First-principles data

optB88-vdW//rev-vdW-DF2 gives chd adsorbed on Ru(0001) precovered with 0.6 cymene per nm² (1.59 nm² cell, chd: 1,3-cyclohexadiene, cymene: p-cymene) (remark: the same calculation in rev-vdW-DF2 missed its lab check on clean surfaces) an adsorbate binding energy (negative = attractive) of -2.04 eV. PBEsol gives IrO2 (P42/mnm) (rutile-type structure, in shear on (110) along [001], other stresses relaxed) a true shear stress τ at γ = 21% of 22.6 GPa, a true shear stress τ at γ = 24.5% of 25.9 GPa and a true shear stress τ at γ = 28% of 28.9 GPa.